r2SCAN gives RbAuTeSe2 in C2/c a mean distance from Rb to its 9 nearest neighbours of 3.680 Å.